DFT results

## tetragonal Cd1 Mg4 S5 [I-4m2], interstitial Mg (Mg_i)
r2SCAN with HSE06 band edges results
remark: further charges may be stable
unpaired electrons (charge +2): 0.00
unpaired electrons (charge +1): 1